Computed values

2H-tungsten(IV) telluride, +0.8% [0001] uniaxial strain
functional: r2SCAN+rVV10
calculated lowest direct bandgap: 1.089 eV